Calculated properties

formula; symmetry; system; theory; remark; result
HfO2; P42/nmc; F substituting for O, 12.5% F; DFT (PBE); -; "lattice constant c 5.200 Å; mean distance from the doped site to its 2 nearest neighbours 2.214 Å; change in volume per atom 0.869 %"
K2BiSbF12; Cmmm, no. 65; -; DFT (PBEsol); doubtful; lattice constant c 9.842 Å
GeSi5N8; Pm; Bi substituting for Si (site 2 of 5), 1 in 10; DFT (PBEsol); doubtful; lattice constant c 7.710 Å
Mg2Br3I; P3m1; Au substituting for Mg (next to 6 Br), 1 in 8; PBE+D3(BJ); doubtful; lattice constant c 12.79 Å
ZrO2; P42/nmc, no. 137; phosphorus at the oxygen position, x_P = 6.25%; r2SCAN meta-GGA; -; "lattice constant c 5.364 Å; mean distance from the doped site to its 2 nearest neighbours 2.391 Å; change in volume per atom 8.545 %"
Al2NP; R3m; O substituting for N, 25% O; PBE+D3(BJ); -; "lattice constant c 17.01 Å; mean distance from the doped site to its 4 nearest neighbours 2.186 Å; change in volume per atom 3.385 %"